Calculated properties

compound & symmetry & case & method & result \\
\hline
alpha-Zn₃V₂O₈ & - & Cu substitutional on vanadium, 1 out of 4 & PBEsol+DMFT & highest long-lived on-site d-electron moment in the paramagnetic (PM) phase 0.048 Bohr magnetons; largest equal-time local magnetic moment of any d shell 0.792 Bohr magnetons \\
Ta₂TiSi₂C₅ & P3m1, no. 156 & - & HSE06 hybrid DFT & average DOS within approximately ±0.4 eV of the Fermi level 0.207 states/eV per atom \\